orthorhombic-II HfO2, substitutional Cd on the Hf site (Cd_Hf), 1 of 8 replaced
functional: HSE
calculated widest gap in the density of states around E_F: 4.022 eV
calculated electronic gap between occupied and empty levels: 0.496 eV
net spin magnetization integrated over the cell: 2 μB
maximum site-projected spin moment: 0.618 μB
observed: undoped HfO2 (phase not stated): band gap = 5.68 eV (approximate value)

SrAl2Te4 in P4/nbm, Pb substituting for Al (site 2 of 2), 1 in 8
functional: LAK
remark: doubtful: it includes the strain energy of another functional's geometry
substitution energy: 1.38 eV

BaCoSO in No. 11, substitutional Cl on the S site (Cl_S), 1 of 8 replaced
functional: r²SCAN
substitution energy: 0.34 eV

CdGaAsS in No. 160, (11-20) face, slab thickness = 16.2 Å
functional: HSE
EA: 3.90 eV

CaAuInGa in No. 36, (010) face, slab thickness = 5.3 Å
functional: GGA-PBEsol
surface energy γ: 0.82 J/m2

LaYN2 in No. 123
functional: RPA@r²SCAN
alloy formation enthalpy from the Fm-3m parent compounds LaN and YN: 102.5 meV atom⁻¹

LaScRhSi2 in No. 119, (100) face, slab thickness = 6.2 Å
functional: r²SCAN+SOC
E_vac − E_F: 3.62 eV

SrAl2As2 in No. 194, (11-20) face, slab thickness = 4.0 Å
functional: GW (G0W0@r²SCAN)
calculated direct gap E_g,dir: 2.101 eV

AgCu4Al2 in No. 139
functional: r²SCAN+D3(BJ)-ATM
density of states N(E) averaged over approximately E_F ± 0.2 eV: 0.241 states/eV per atom

Zr6CuAs2 in P-62m
functional: PET-OMAD-S (machine-learned potential)
heat of formation: -0.72 eV/atom

PbSnSe2 in No. 2, substitutional Bi on the Se site (Bi_Se) (next to 2 Pb and 4 Sn), 1 of 12 replaced
functional: GGA-PBEsol
substitution energy: 1.63 eV

ordered K1.5Na0.5PO3F in No. 164, neutral Na-on-K antisite (Na_K) (6-fold site), 42-atom cell, μ_i = μ_i(pure element)
functional: BEEF-vdW
remark: doubtful: it includes the strain energy of another functional's geometry
defect formation enthalpy ΔH_f: 0.36 eV